DFT results

r²SCAN+rVV10 gives the etch step *Al + *NH2 + HF(g) + NH3(g) → *Al-F + NH3(g) + NH3(g) (HF turning NH2 into NH3, with NH3 as the proton's relay) on AlN(101̄0) facet whose top Al atoms each carry one NH₂ and whose top N atoms each carry one H (supercell cross-section 0.93 nm²) (remark: not checked against measurements; includes a rearrangement after desorption) a desorption energy of both gaseous products of 0.09 eV.
HSE06-D3(BJ)//r²SCAN+rVV10 predicts that the etch step *Zr + *OH + HCl(g) + H2O(g) → *Zr-Cl + H2O(g) + H2O(g) (HCl turning OH into H2O, with H2O as the proton's relay) on hydroxyl-covered monoclinic ZrO₂(001) bearing 7.5 μ-OH per nm² (supercell cross-section 1.07 nm²) (remark: not checked against measurements; a better way to the gas may need less) has a desorption energy of both gaseous products of 1.82 eV.
r²SCAN+rVV10 gives the etch step *Ga + *NH2 + HF(g) + NH3(g) → *Ga-F + NH3(g) + NH3(g) (HF turning NH2 into NH3, with NH3 as the proton's relay) on (0001) surface of GaN with three quarters of the topmost gallium atoms capped by NH₂ and the remainder by NH₃ (1.05 nm^2 surface supercell) (remark: not checked against measurements; includes a rearrangement after desorption; the polar slab has an unscreened field) a desorption energy of both gaseous products of -0.70 eV.